A surface O atom (bonded to 3 La, and to Al of the adsorbate; 0.3 Å below the adsorbate-free surface's top heavy atom; one of 2 alike) beside the adsorbed product of the step O-H* + O-AlEt2* → (O)2AlEt* + C2H6 (earlier: AlEt3 monomer binds at O-H and loses Et as C2H6) on hydroxylated h-La₂O₃(0001) with 10.0 OH nm⁻² (0.83 nm⁻² coverage) was studied in r²SCAN+rVV10 (remark: one of several forms of this termination; the surface is metastable, as it has a lower form; the product may have lower forms), where its shortest O–La bond equals 2.33 Å, its longest O–La bond length equals 2.93 Å and its O–Al(ads) bond length equals 1.77 Å.